diffusion of S along the Σ11 (332)[1-10] symmetric tilt GB in fcc Cu by RPBE (remark: the same calculation in r2SCAN missed its lab check) => ΔE_seg (reference: most stable solute site in bulk Cu, negative = segregation favored) -0.58 eV